DFT results

| Crystal | Space group | Theory | Refractive index in the long-wavelength limit | Electronic dielectric constant | Index of refraction at 589 nm | Optical anisotropy Δn in the long-wavelength limit | Birefringence (λ = 589 nm) | Abbe number |
|---|---|---|---|---|---|---|---|---|
| NdI2Br | #12 | r2SCAN+rVV10 shifted to the HSE06 gap | 2.00 | 3.99 | 2.08 | 0.075 | 0.095 | 16 |
| Fr$_{2}$B$_{2}$S$_{5}$ | #63 | r2SCAN+rVV10 shifted to the HSE06 gap | 1.92 | 3.68 | 1.98 | 0.395 | 0.461 | 19 |